* Y4CN (space group #166): DFT-r2SCAN largest atomic magnetic moment 0.11 μB, Js 0.07 T, abs((N_↑ − N_↓)/(N_↑ + N_↓)) at EF 24 %
* V7Zn (space group #166): DFT-r2SCAN cell volume per atom 13 Å3/atom